First-principles data

Crystal  Space group  Method  Result
MgAl3ZrN5  R3m  DFT-r2SCAN  computed energy band gap 1.77 eV
HgIn  P-3m1  r2SCAN+rVV10  ρ_calc 10.41 g cm⁻³; cohesive energy 1.69 eV atom⁻¹; density of states at the Fermi level 0.357 per eV per atom